First-principles data

Ni$_4$Pt$_3$CoSi$_8$ in #6 by PET-OMat-S (machine-learned potential) → bulk modulus 171 GPa
Ruddlesden–Popper Sn$_2$Ba$_3$O$_7$ by SevenNet-0 (machine-learned potential) → bulk modulus 106 GPa
AgCuSn2 in P-6m2 by PET-OMat-S (machine-learned potential) → bulk modulus 60 GPa
RuLaKO$_4$ in #107 by SevenNet-0 (machine-learned potential) (remark: doubtful: the cell is unstable against strain in DFT) → bulk modulus 104 GPa